Cr4AlTe8 (F-43m) / r2SCAN meta-GGA / formation enthalpy -0.5 eV atom⁻¹